Simulation summary

Janus SnSSe (P3m1), sheet, 3 layers
functional: PBE+D3(BJ)
remark: doubtful
VBM depth below vacuum: 5.67 eV

cinnabar HgTe
functional: GGA-PBEsol
computed largest energy gap near the Fermi level: 0.675 eV
computed energy of the lowest unoccupied state relative to the highest occupied state: 0.675 eV
experimental value: HgTe (zincblende, F-43m): band gap 0.0 eV (298 K, zero-gap, direct)